Calculated properties

Q: What does HSE06@PBE give for ordered Sn1.5Ge1.5N4 (space group Imm2)?
A: The calculated lowest direct bandgap is 1.589 eV.

Task: estimate the PBEsol result for CMg2Na2S (space group P4mm).
Answer: calculated band-gap energy 0.7 eV